Calculated properties

## barium manganese oxide BaMn2O4 (Pbcm, No. 57)
r2SCAN+U results
bulk modulus: 82 GPa